Simulation summary

Sn segregated at the Σ9 (221)[1-10] symmetric tilt grain boundary in fcc Au, solute on the Au site 0.6 Å away from the interface plane, boundary area of 0.77 nm² per solute atom by r2SCAN meta-GGA (remark: this method missed its lab check) → energy change on moving the solute from a substitutional site in bulk Au to the segregation site -0.35 eV